First-principles data

SiH2Cl on tetragonal WSi2(112), Si-terminated, precovered with N(CH3)2 (4.0 nm⁻²) (A = 1.24 nm²) was studied in RPBE//rev-vdW-DF2 (remark: the same calculation in rev-vdW-DF2 missed its lab check on clean surfaces), where its formation energy w.r.t. SiH4(g) + HCl(g) + H2(g) equals -0.20 eV and its adsorption energy penalty vs. the clean surface (positive = weaker binding) equals 1.00 eV.
Within PBEsol on r²SCAN+rVV10 geometries, a shorted FeCAP made of (001)-oriented Pca21 Hf0.5Zr0.5O2 and (111)-oriented, nitrogen-terminated TiN electrodes (8 cation planes thick, ordered alloy, rock-salt TiN strained to fit the film, abrupt single-domain model, polarization counted from cubic fluorite, with 1 O removed for each outermost cation at its top interface, polarized away from the top interface) (remark: not checked against measurements) is found to have an out-of-plane E-field in the film (negative if depolarizing) of 11.3 MV/cm.
Within harmonic transition-state theory on RPBE//rev-vdW-DF2, the Langmuir–Hinshelwood reaction between NH3* and I* giving NH2* and HI* on Si-terminated HfSi(210) (axis convention b < c < a) (remark: a lower minimum lies just before the saddle) is found to have a log10(kf/s⁻¹) at 200 °C, per site at unit coverages of -4.9, a log10(kf/s⁻¹) at 300 °C, per site at unit coverages of -1.9 and a log10(kf/s⁻¹) at 400 °C, per site at unit coverages of 0.3.
Interstitial Al in Si2ON2 (space group Cmc21) was studied in HSE (remark: a lower state may be missing; a charge may not be stable; the host's gap may be too narrow; this method missed its lab check), where its (2−/3−) defect level above the top of the valence band equals 5.52 eV and its (2−/3−) defect level below the bottom of the conduction band equals 1.07 eV.
Si_C-Si_C in 4H-SiC (4H polytype, charge +2, on the C site with 4 Si at 1.88 to 1.90 Å, atom: Si with 3 C at 1.84 to 1.88 Å and 1 Si at 2.34 Å, bonded to the defect's own Si) was studied in r²SCAN ΔSCF (remark: such values missed their lab check; the frozen core may make Si's shifts 10 to 20% too large), where its Si 2p binding energy shift with respect to the corresponding site in the pristine bulk equals 0.72 eV, its Si 2p BE shift referenced to the mean over Si sites in the pristine host equals 0.70 eV, its initial-state term of ΔEB(Si 2p) (defective minus perfect crystal, same site) equals 1.02 eV and its screening contribution to the Si 2p binding-energy shift with respect to the corresponding site in the pristine crystal equals -0.30 eV.
Within ωB97M-V/SMD//B3LYP-D4, the aqueous oxidation of the Ge-Si bond of Ge(OH)3-SiH3 (a cluster model of SiGe) by H2O2 with HCl (3 further explicit waters, etchant at 1 mol/L, its parts already together, multistep oxidation) (remark: this method missed its lab check) is found to have a relative free energy of the product complex (PC) at 25 °C, with the sum of the isolated reactants set to zero of -438.6 kJ/mol.
An O atom (bonded to 3 In; to 3 In and 1 Zn without the defect; 2.67 Å from the defect) at an O vacancy holding two H (charge 0; as two H on metals; the missing O was bonded to 4 In; nearest metals In at 2.1 Å, In at 2.3 Å, In at 2.4 Å, In at 2.8 Å and Zn at 3.7 Å) in amorphous InZnO_x (In/Zn = 2/1) was studied in r²SCAN (remark: not checked against measurements; a learned potential made the glass; with the core hole its sign may differ), where its initial-state O 1s binding energy relative to the average for oxygen in the defect-free film equals 0.23 eV and its initial-state ΔBE(O 1s) vs. the same atom without the defect equals 0.23 eV.
Within optB88-vdW//rev-vdW-DF2, CCCC(CF2)O* dissociating to CCCC(CF)O* + F* on Al/Cu-terminated η2-CuAl(001) (b < c < a) (remark: not checked against measurements; the surface itself rearranges) is found to have a reaction energy with each species adsorbed separately of -1.86 eV.
A Ga atom (bonded to 4 O; 3.71 Å from the defect) at interstitial H (charge -1; as H on metal; nearest metals Zn at 1.6 Å, In at 2.6 Å, Zn at 2.7 Å, Ga at 3.1 Å and Zn at 3.1 Å) in amorphous InGaZnO_x (In/Ga/Zn molar ratio 5/1/6) was studied in r²SCAN (remark: not checked against measurements; a learned potential made the glass; usually not the lowest form at this charge; includes a lasting rearrangement of the glass; without the cell's charged background, about 0.2 eV higher per unit of positive charge; with the core hole its sign may differ), where its initial-state Ga 1s binding energy relative to the average for gallium in the defect-free film equals 0.16 eV and its initial-state ΔBE(Ga 1s) vs. the same atom without the defect equals 0.18 eV.
Within r²SCAN, cubic AlAs (space group F-43m) (pure shear stress on the (001) plane in the [100] direction) (remark: this method missed its lab check) is found to have a theoretical strength in shear τth (first local maximum of the Cauchy stress) of 14.7 GPa and a theoretical shear strength normalised by the shear modulus of 0.252.
Within PBEsol on rescaled r²SCAN geometries, interstitial sulfur (S_i) diffusion in tetragonal RuO2 (space group P4_2/mnm) (remark: not checked against measurements; run without spin, though r2SCAN would give the crystal moments; a lower path may have been missed) is found to have a [001] migration barrier ΔE_mig without zero-point vibrational energy (ZPVE) of 1.09 eV and an energy barrier for [001] diffusion with zero-point vibrational energy from r2SCAN of 1.02 eV.
An ordered monolayer of the phosphonic acid C8H19O3P (R-PO(OH)2 → RPO3H* + ½ H2, R = octyl) on bare CoSi2(111), ending in a Si-Co-Si trilayer (grafting density 4.1 molecules/nm², 2 per simulation cell) was studied in optB88-vdW on rev-vdW-DF2 geometries (remark: not checked against measurements; a packing that reacted further is lower, so the layer may not last; a proton has passed between the heads, so the equation gives their average form; includes a rearrangement of the surface), where its average reaction energy per adsorbate (uncoated surface and gas as reference, negative = favourable) equals -2.79 eV.
Within DD-r²SCAN, Al on Sc's site next to N on O's site in cubic Sc2O3 (space group Ia-3) (in its lowest form at each charge) (remark: the supercell may bias an open shell's anisotropy; not checked against measurements) is found to have a lowest (most negative or least positive) strain derivative of the formation energy among defect orientations, (001) biaxial tension, charge state +2, Fermi level at the valence band maximum of -57 meV/%, an upper bound over defect orientations of the formation energy change per unit tensile biaxial strain in the (001) plane, charge +2, Fermi level at VBM of 132 meV/%, a lowest slope of formation energy vs. tensile strain among defect orientations, uniaxial stress along [110], charge +2, Fermi level at the valence band maximum of -69 meV/% and an upper limit over orientations of the formation energy vs. tensile strain slope, uniaxial stress along [110], charge +2, Fermi energy at the valence band edge of 90 meV/%.
the formation of [Hf(C2H4NO2)2(OH)4]²⁻ from [Hf(C2H4NO2)(OH)5]²⁻ and C2H5NO2 in aqueous solution with release of H2O (ligand, in any protonation state: glycinate) was studied in LC-ωPBE-D3(BJ)/SMD//B3LYP-D4 with no outer waters (remark: not checked against measurements, and ωB97M-V/SMD's mean absolute error on binding constants is 9.3 log units), where its log Keq at 25 °C equals 3.3.
O_i-Ta_Zr in monoclinic ZrO2 (charge 0, spin 1/2, about C1 symmetry, nucleus: Zr with 8 O at 2.05 to 2.39 Å, 2.19 Å from the atom with the most spin) was studied in DD-PBE0 on HSE06 geometries (remark: this charge is never the stable one; the isotropic part is numerically unsure by about 3 MHz; the isotropic part lacks core polarization), where its ⁹¹Zr isotropic hyperfine coupling constant equals 11.6 MHz.
zb-ZnO (F-43m) (110) free-standing film of 10 cation layers (3 H2O adsorbed per side per 58 Å², (2×2) surface unit cell, indices of the 4.5 × 4.5 × 4.5 Å bulk cell) was studied in one-shot HSE06 on r²SCAN+rVV10 orbitals and geometries (remark: not checked against measurements; sensitive to the arrangement of H), where its IE shift vs. bare film (from bulk Ev, avg. of both faces) equals -1.39 eV.
Within r²SCAN, a Sc_Si center in zircon-type ZrSiO4 (remark: the spin is unsure; this charge state isn't settled) is found to have a μ_Sc in the PAW sphere at defect charge state q = +2 of -0.01 μB.
diffusion of the pair of substitutional Cl and a vacancy on N sites along the (10-12) twin boundary in WC-type TaN was studied in RPBE (remark: not checked against measurements; not relaxed in its magnetic state), where its lowest activation energy for migration along the boundary minus that in the bulk equals -0.61 eV and its migration barrier in the easiest direction minus the bulk's, plus the segregation energy equals -4.88 eV.
tantalum interstitial in amorphous Si2N2O (cell average, taking the minimum-energy configuration from each cell) was studied in r²SCAN+rVV10 on r²SCAN geometries (remark: not checked against measurements; a learned potential made the glass; the guest binds to a flaw of the glass in some cells), where its (3+/2+) defect level above the top of the valence band equals 0.13 eV, its (2+/+) defect level above the top of the valence band equals 0.67 eV and its (+/0) defect level above the top of the valence band equals 1.93 eV.
an In vacancy near the interface of Al2O3 on As-terminated In0.5Ga0.5As(001) (8.4 Å into the In0.5Ga0.5As from interface 2, the lower As-terminated (001) face of In0.5Ga0.5As against Al2O3, at a site bonded to 4 As) was studied in r²SCAN (remark: one site in one model; one charge is only metastable; the defect moves or rebonds away from this site; not converged with the cell's size; the same calculation in HSE06 missed its lab check), where its Et − Ev (+3/+1), In0.5Ga0.5As equals -0.15 eV, its Et − Ev (+2/+1), In0.5Ga0.5As equals -0.36 eV and its Et − Ev (+1/0), In0.5Ga0.5As equals 0.43 eV.
Within PBEsol ΔSCF on r²SCAN geometries, v_Se-Li_Zn in zinc blende ZnSe (charge +1, atom: Li with 3 Se at 2.42 Å, part of the defect) (remark: such values missed their lab check, which had only other elements) is found to have a ΔEB(Li 1s) relative to Li_Zn (q = -1) of 1.37 eV.
Within HSE, an In_Mg center in tetragonal ordered Mg0.5Zn0.5Se (space group P-4m2) (alloy with an ordered atomic arrangement) is found to have a closest indium–selenium distance, charge state +1 of 2.57 angstrom and a distance of the In atom from the lattice site, charge +1 of 0.00 angstrom.
An In atom (with a share of the trapped electrons; neighbours O at 2.12, 2.25, 2.26 and 2.37 Å; nearest metal Ga at 2.51 Å; 3.59 Å from the defect) at interstitial H (charge -1; as a hydroxyl; nearest metals Zn at 2.3 Å, Zn at 2.4 Å, In at 2.6 Å, Ga at 2.6 Å and Ga at 2.7 Å) in amorphous InGaZnO_x (In/Ga/Zn molar ratio 2/3/1) was studied in LAK on r²SCAN geometries (remark: such values missed their lab check, which had only other elements; a learned potential made the glass; metals trap two of the electrons, and in HSE06 such forms are almost never as stable as charge +1; includes a lasting rearrangement of the glass), where its C_Q(¹¹⁵In) equals -512 MHz and its asymmetry parameter η of the electric field gradient tensor equals 0.66.
Within B3LYP-D4/C-PCM, the third intermediate in the aqueous cleavage of the Hf-O bond of HfF3-OHf(OH)3 (a cluster model of HfO2) by H2O2 (keeping its O-O bond) (3 further explicit waters, etchant at 1 mol/L, a path on which the metal first binds the new group; at this point: with the bond whole and a new group other than water on the metal) is found to have a d(Hf–O) for the bond to the leaving group of 2.215 angstrom.